We ran ωB97X-D3(BJ) on the gas-phase reaction Al(C₂H₅)₂F + HF → Al(C₂H₅)F₂ + C₂H₆ and found that its activation entropy at 298 K and 1 bar relative to the separated reactants on the singlet surface is -150.4 J/(mol K) and its ZPE(TS) − ΣZPE(isolated reactants) for the singlet path is 4.3 kJ/mol. When the gas-phase ligand exchange WH3Cl3 + SiH4 → WH4Cl2 + SiH3Cl is calculated with ωB97X-D3(BJ), the activation entropy at 298 K and 1 bar relative to the separated reactants on the singlet surface is -141.3 J/(mol K) and the ZPE(TS) − ΣZPE(isolated reactants) for the singlet path is 8.0 kJ/mol. We ran ωB97X-D3(BJ) on the gas-phase ligand exchange BH2CH3 + SiH4 → BH3 + SiH3CH3 and found that its activation entropy at 298 K and 1 bar relative to the separated reactants on the singlet surface is -159.2 J/(mol K) and its ZPE(TS) − ΣZPE(isolated reactants) for the singlet path is 18.8 kJ/mol. We ran ωB97X-D3(BJ) on the exchange reaction Si(CH₃)₂(OCH₃)₂(g) + Al(CH₃)₃(g) → Si(CH₃)₃(OCH₃)(g) + Al(CH₃O)(CH₃)₂(g) and found that its activation entropy at 298 K and 1 bar relative to the separated reactants on the singlet surface is -219.7 J/(mol K) and its ZPE(TS) − ΣZPE(isolated reactants) for the singlet path is 12.2 kJ/mol. We ran ωB97X-D3(BJ) on the gas-phase ligand exchange ReF6 + SiCl4 → ReClF5 + SiCl3F and found that its entropy change from separated reactants to the transition state on the doublet potential energy surface at 298 K and 1 bar is -173.1 J/(mol K) and its ΔZPVE from the separated reactants to the doublet TS is 7.2 kJ/mol. We ran ωB97X-D3(BJ) on the gas-phase reaction of copper N,N'-dimethylacetamidinate, Cu(Me-amd), with NH₂ to form Cu(CH₃NC(CH₃)NCH₂) and NH₃ (Me-amd: N,N'-dimethylacetamidinate) and found that its entropy change from separated reactants to the transition state on the doublet potential energy surface at 298 K and 1 bar is -171.3 J/(mol K) and its ΔZPVE from the separated reactants to the doublet TS is 6.0 kJ/mol. When gas-phase ligand exchange between Si(CH₃)₃(N(CH₃)₂) and GeH₄ to give SiH(CH₃)₂(N(CH₃)₂) and GeH₃CH₃ is calculated with ωB97X-D3(BJ), the activation entropy at 298 K and 1 bar relative to the separated reactants on the singlet surface is -166.7 J/(mol K) and the ZPE(TS) − ΣZPE(isolated reactants) for the singlet path is 9.1 kJ/mol. We ran ωB97X-D3(BJ) on the gas-phase protolysis Rh(CH2CHCH2)(CO)2 + CH3C(O)OH → Rh(CH3C(O)O)(CO)2 + CH3CHCH2 and found that its activation entropy at 298 K and 1 bar relative to the separated reactants on the singlet surface is -174.2 J/(mol K) and its ZPE(TS) − ΣZPE(isolated reactants) for the singlet path is -10.2 kJ/mol. When the gas-phase protolysis TiBr3Cl + HCl → TiBr2Cl2 + HBr is calculated with ωB97X-D3(BJ), the activation entropy at 298 K and 1 bar relative to the separated reactants on the singlet surface is -130.7 J/(mol K) and the ZPE(TS) − ΣZPE(isolated reactants) for the singlet path is -3.9 kJ/mol. When the gas-phase reaction Ti(OH)₂Br₂ + H₂O → Ti(OH)₃Br + HBr is calculated with ωB97X-D3(BJ), the activation entropy at 298 K and 1 bar relative to the separated reactants on the singlet surface is -148.2 J/(mol K) and the ZPE(TS) − ΣZPE(isolated reactants) for the singlet path is -5.3 kJ/mol. We ran ωB97X-D3(BJ) on the gas-phase addition step Mo((CH₃)₃CN)2(N(CH₃)₂)2 + CH₃OH → Mo((CH₃)₃CNH)((CH₃)₃CN)(N(CH₃)₂)2(CH₃O) and found that its activation entropy at 298 K and 1 bar relative to the separated reactants on the singlet surface is -201.3 J/(mol K) and its ZPE(TS) − ΣZPE(isolated reactants) for the singlet path is -2.4 kJ/mol. When the gas-phase protolysis NiCl2 + HBr → NiBrCl + HCl is calculated with ωB97X-D3(BJ), the Δ‡S at 298 K and 1 bar (triplet path, vs. separated reactants) is -115.4 J/(mol K) and the change in zero-point energy on going from the free reactants to the triplet transition state is -3.1 kJ/mol. We ran ωB97X-D3(BJ) on the vapor-phase oxidative addition (OA) step RhCl₃ + HBr → RhHBrCl₃ (remark: a ground state's spin is unsure) and found that its Δ‡S at 298 K and 1 bar (triplet path, vs. separated reactants) is -127.6 J/(mol K) and its change in zero-point energy on going from the free reactants to the triplet transition state is 1.5 kJ/mol. We ran ωB97X-D3(BJ) on the protonolysis channel of the gas-phase RhCl(PF₃)₂ + (CH₃)₂NNH₂ reaction leading to Rh(CH₃N(CH₃)NH)(PF₃)₂ + HCl and found that its activation entropy at 298 K and 1 bar relative to the separated reactants on the singlet surface is -200.0 J/(mol K) and its ZPE(TS) − ΣZPE(isolated reactants) for the singlet path is -1.4 kJ/mol. When the gas-phase protolysis AlCl3 + CH3C(O)OH → Al(CH3C(O)O)Cl2 + HCl is calculated with ωB97X-D3(BJ), the activation entropy at 298 K and 1 bar relative to the separated reactants on the singlet surface is -158.9 J/(mol K) and the ZPE(TS) − ΣZPE(isolated reactants) for the singlet path is -6.5 kJ/mol. When the gas-phase protolysis Cu(acac)2 + (CH3)2NNH2 → Cu(CH3N(CH3)NH)(acac) + Hacac (Hacac: acetylacetone (enol), acac: acetylacetonate) is calculated with ωB97X-D3(BJ), the entropy change from separated reactants to the transition state on the doublet potential energy surface at 298 K and 1 bar is -174.3 J/(mol K) and the ΔZPVE from the separated reactants to the doublet TS is -9.2 kJ/mol.